Computed values

C on Si's site near the interface of nitrided SiO2 on the polar faces of 4H-SiC, 3.9 Å into the 4H-SiC from interface 2, the C face, (000-1), of 4H-SiC against nitrided SiO2, at a site bonded to 4 C
functional: TASK
remark: one site in one model; one charge is only metastable; the same calculation in HSE06 missed its lab check
transition level above valence band of 4H-SiC (+1/0): -0.50 eV
transition level above valence band of 4H-SiC (0/-1): 3.23 eV